Simulation summary

stishovite (SiO2), (100) slab, slab thickness = 6.4 Å by HSE06@PBE -> electron affinity 3.63 eV [observed: SiO2 (phase not stated): electron affinity = 0.9 eV]
SnGeSTe (space group R3m) by PBEsol -> lattice constant a 4.106 Å, lattice constant c 20.47 Å, density 5.852 g/cm³, mean distance to the nearest neighbour 2.788 Å, shortest distance between two atoms 2.745 Å
D88 Mo5Si3 by LAK -> density of states within about 0.4 eV of the Fermi level 0.784 states/eV per atom
HgMnTe2(11-20) surface (space group R3m), slab thickness = 6.8 Å by PET-OMat-S (machine-learned potential) (remark: not the ground state) -> surface energy 0.21 J/m²
NiCoSi4(110) surface (space group I4_1/amd), slab thickness = 5.7 Å by PBEsol -> work function 4.95 eV
Ti3ZrO8 (space group C222) by HSE06 -> calculated band gap 3.67 eV
SiGe (space group I-4m2), In on the Si site (next to 2 Ge and 2 Si), 1 of 15 replaced by PET-MAD-S 1.6 (machine-learned potential) -> substitution energy 0.60 eV
Cu2BaAs2(101) surface (space group I4/mmm), slab thickness = 3.9 Å by PBEsol -> surface energy 0.75 J/m²